Simulation summary

Compound, Space group, lab value, Theory, Result
Fe2AlSe4, P-3m1, -, r2SCAN, largest atom-resolved magnetic moment 3.35 Bohr magnetons; magnetisation μ0M 0.00 T; unsigned degree of spin polarisation at EF 0.00 %; ferromagnetic stabilization energy relative to the lowest competing magnetic order -289 meV per magnetic atom
Y2Zn2O5, Pnma, -, r2SCAN, formation energy from the elements -2.82 eV per atom
Co2Fe6V3O16(PO4), C2, -, r2SCAN+U, net spin moment 0.00 μB per atom
Li3FeN2, Ibam, -, HSE06, largest atom-resolved magnetic moment 3.38 Bohr magnetons; magnetisation μ0M 0.00 T
Bi2Ge2Se5, P-3m1, -, r2SCAN+rVV10, atomic volume 26.6 Å^3/atom
NiAlSb, P-3m1, -, r2SCAN+rVV10, atomic volume 18.2 Å^3/atom
InTiF4, C2/c, -, "PET-OMat, harmonic, on a structure that the potential relaxed and DFT didn't", "MLIP-predicted lowest ω_opt(Γ) (< 0 if imaginary) 34 cm⁻¹; highest zone-centre mode wavenumber from an ML force field neglecting LO/TO splitting 455 cm⁻¹; lowest phonon frequency at cell-doubling wavevectors from a machine-learning potential (negative if imaginary) 22 cm⁻¹; wavenumber of the largest imaginary mode from a machine-learned force field (written as negative, 0 if absent) 0 cm⁻¹; highest phonon frequency from a machine-learned interatomic potential 554 cm⁻¹; average phonon frequency from a machine-learning interatomic potential 213 cm⁻¹"
NiC, F-43m, -, r2SCAN+rVV10, net spin moment 0.00 μB per atom
VCoPd, I4mm, -, r2SCAN, atomic volume 13.1 Å^3/atom
Li2BeCl4, P-42c, Li2BeCl4 (phase not stated): formation enthalpy -1320 kJ/mol (298 K), r2SCAN0, formation energy from the elements -1.89 eV per atom
Mn2Ni4Al3, I4/mmm, -, r2SCAN, elastic shear modulus 66 GPa; Young's modulus (Y) 171 GPa
AlIrO3, C2/m, -, r2SCAN, volumetric mass density 8.20 g/cm3; decomposition energy ΔEd (compound minus competing phases) 240 meV per atom; atomisation energy per atom 5.69 eV per atom